Simulation summary

Within r²SCAN, Ti2S (P63/mmc) (remark: without LO-TO splitting) is found to have a top optical phonon of 358 cm-1.